Within DFT-PBE, an oxygen atom occupying a nitrogen lattice site in ordered W0.5Mo0.5N (No. 187) (25% O-doped, under +1% (0001) epitaxial strain) is found to have a density of states within about 0.4 eV of the Fermi level of 0.584 states/eV per atom.